Computed values

HISS run on ordered Hf0.5Zr0.5O2 in Pc, no. 7, Sc atom occupying a Hf lattice site, spin magnetic moments of 1 and 0 μB in charge states 0 and -1, respectively (remark: the same atoms are lower as another defect; the host also self-traps holes; such values missed their lab check) finished: vertical optical ionization energy, hole to the valence band, initial charge state 0 = 2.72 eV
HSE06 run on alpha-aluminium oxide in R-3c, no. 167, Ta atom occupying an Al lattice site, total spin moment of 1 μB in the -3 charge state and 0 μB in the -4 charge state, with a metastable structure in the -4 charge state (remark: one charge is never the lowest (negative U); such energies were too low in their lab check) finished: vertical photoionization energy for electron emission from charge state -4 = 1.25 eV, vertical emission energy for radiative hole capture at charge state -4 = 6.87 eV
r2SCAN run on m-zirconium oxide, N atom occupying an O lattice site, O site, CN = 3 (Zr), d_avg = 2.09 Å, M = 1 μB (q = +2), 0 μB (q = +1), metastable at q = +2 (remark: one charge is never the lowest (negative U); the host also self-traps holes; such energies were too low in their lab check) finished: vertical optical ionization energy, hole to the valence band, initial charge state +2 = 2.17 eV
HISS run on wurtzite beryllium monoxide in P63mc, no. 186, F atom occupying an O lattice site, spin magnetic moments of 0 and 1 μB in charge states -1 and -2, respectively (remark: one charge is never the lowest (negative U); such values missed their lab check) finished: vertical photoionization energy for electron emission from charge state -2 = 2.70 eV, vertical emission energy for radiative hole capture at charge state -2 = 8.15 eV